[B3LYP-D4/C-PCM] first transition state of Nb-O bond breaking in the aqueous etching of Nb2O5 by HF (modeled with the NbO(OH)2-ONbO(OH)2 cluster), 3 further explicit waters, etchant at 1 mol/L, a path on which the metal first binds the new group; at this point: Nb-F forms and H transfer: length of the Nb–O bond to the leaving group = 1.876 Å, imaginary frequency magnitude = 145 cm⁻¹, length of the forming Nb–F bond = 2.753 Å, entering group–reaction centre–leaving group angle = 75 °